DFT results

Cs2Rb3SrBr6 (#12)
functional: r²SCAN+rVV10
electrons per atom (filled shells, Cs 5p): 6.0
band centre from the Fermi level (filled shells, Cs 5p): -11.65 eV
electrons per atom (filled shells, Rb 4p): 6.0
band centre from the Fermi level (filled shells, Rb 4p): -14.32 eV
electrons per atom (filled shells, Br 4p): 5.8
band centre from the Fermi level (filled shells, Br 4p): -5.99 eV

ZrAgAuZn (#216)
functional: r²SCAN
electrons per atom (filled shells, Zr 4d): 3.6
band centre from the Fermi level (filled shells, Zr 4d): -2.14 eV
electrons per atom (filled shells, Ag 4d): 9.8
band centre from the Fermi level (filled shells, Ag 4d): -4.83 eV
electrons per atom (filled shells, Au 5d): 9.6
band centre from the Fermi level (filled shells, Au 5d): -5.05 eV

La2NI2Br (#12)
functional: r²SCAN+rVV10
electrons per atom (filled shells, I 5p): 5.2
band centre from the valence band top (filled shells, I 5p): -1.55 eV
electrons per atom (filled shells, Br 4p): 5.3
band centre from the valence band top (filled shells, Br 4p): -2.86 eV

Y3As2Se (#164)
functional: r²SCAN
electrons per atom (filled shells, Y 4d): 2.0
electrons per atom (filled shells, As 4s): 1.5
band centre from the Fermi level (filled shells, As 4s): -11.30 eV
electrons per atom (filled shells, As 4p): 4.0
band centre from the Fermi level (filled shells, As 4p): -3.21 eV
electrons per atom (filled shells, Se 4p): 4.7

LaAcH6 (#166)
functional: r²SCAN
electrons per atom (filled shells, Ac 5f): 0.5
band centre from the valence band top (filled shells, Ac 5f): -3.76 eV
electrons per atom (filled shells, H 1s): 1.1
band centre from the valence band top (filled shells, H 1s): -4.47 eV

Zr6NiSe2 (#189)
functional: r²SCAN
electrons per atom (filled shells, Zr 4d): 3.2
band centre from the Fermi level (filled shells, Zr 4d): -1.90 eV
electrons per atom (filled shells, Ni 3d): 8.7
band centre from the Fermi level (filled shells, Ni 3d): -2.69 eV
electrons per atom (filled shells, Se 4p): 4.4
band centre from the Fermi level (filled shells, Se 4p): -5.64 eV

Sc3PdO (I4/mcm)
functional: r²SCAN
electrons per atom (filled shells, Sc 3d): 1.8
band centre from the Fermi level (filled shells, Sc 3d): -1.84 eV
electrons per atom (filled shells, Pd 4d): 9.2
band centre from the Fermi level (filled shells, Pd 4d): -3.35 eV
electrons per atom (filled shells, O 2p): 5.0
band centre from the Fermi level (filled shells, O 2p): -6.72 eV

Rb3AcBi2O6 (P-3m1)
functional: r²SCAN
electrons per atom (filled shells, Ac 6d): 1.3
band centre from the valence band top (filled shells, Ac 6d): -1.88 eV
electrons per atom (filled shells, Ac 5f): 0.6
band centre from the valence band top (filled shells, Ac 5f): -1.29 eV
electrons per atom (filled shells, O 2p): 5.0
band centre from the valence band top (filled shells, O 2p): -1.29 eV

MgZn2-type YbCd2
functional: r²SCAN
electrons per atom (filled shells, Yb 5d): 2.3
band centre from the Fermi level (filled shells, Yb 5d): -2.28 eV
electrons per atom (filled shells, Yb 4f): 13.8
band centre from the Fermi level (filled shells, Yb 4f): -0.33 eV
electrons per atom (filled shells, Cd 4d): 9.9
band centre from the Fermi level (filled shells, Cd 4d): -9.16 eV

Bi2MnFeO6 (#1)
functional: r²SCAN+U
electrons per atom (filled shells, Bi 6s): 1.8
band centre from the valence band top (filled shells, Bi 6s): -8.87 eV
electrons per atom (filled shells, Bi 6p): 1.3
band centre from the valence band top (filled shells, Bi 6p): -4.09 eV
electrons per atom (filled shells, Mn 3d): 4.9
band centre from the valence band top (filled shells, Mn 3d): -3.61 eV

Ag3MnCl8 (#12)
functional: r²SCAN+U+rVV10
electrons per atom (filled shells, Ag 4d): 9.5
band centre from the Fermi level (filled shells, Ag 4d): -3.53 eV
electrons per atom (filled shells, Mn 3d): 5.2
band centre from the Fermi level (filled shells, Mn 3d): -3.08 eV
electrons per atom (filled shells, Cl 3p): 5.5
band centre from the Fermi level (filled shells, Cl 3p): -2.80 eV

La2YGa2 (P4/mbm)
functional: r²SCAN
electrons per atom (filled shells, La 5d): 2.2
band centre from the Fermi level (filled shells, La 5d): -1.17 eV
electrons per atom (filled shells, La 4f): 0.1
band centre from the Fermi level (filled shells, La 4f): -0.67 eV
electrons per atom (filled shells, Y 4d): 1.7
band centre from the Fermi level (filled shells, Y 4d): -1.11 eV

BaLaPt2 (#166)
functional: r²SCAN
electrons per atom (filled shells, Pt 5d): 9.2
band centre from the Fermi level (filled shells, Pt 5d): -2.92 eV

Ce4B4At5 (#12)
functional: r²SCAN+rVV10
electrons per atom (filled shells, Ce 5d): 2.0
band centre from the valence band top (filled shells, Ce 5d): -3.21 eV
electrons per atom (filled shells, Ce 4f): 1.2
band centre from the valence band top (filled shells, Ce 4f): -0.58 eV
electrons per atom (filled shells, B 2p): 2.4
band centre from the valence band top (filled shells, B 2p): -3.71 eV

Y2Pd3ZnGa4 (#115)
functional: r²SCAN
electrons per atom (filled shells, Y 4d): 1.9
band centre from the Fermi level (filled shells, Y 4d): -2.30 eV
electrons per atom (filled shells, Pd 4d): 9.3
band centre from the Fermi level (filled shells, Pd 4d): -3.58 eV
electrons per atom (filled shells, Zn 3d): 9.9
band centre from the Fermi level (filled shells, Zn 3d): -7.46 eV

CaTi2Pt2 (I4/mmm)
functional: r²SCAN
electrons per atom (filled shells, Ti 3d): 2.9
band centre from the Fermi level (filled shells, Ti 3d): -2.29 eV
electrons per atom (filled shells, Pt 5d): 8.9
band centre from the Fermi level (filled shells, Pt 5d): -4.42 eV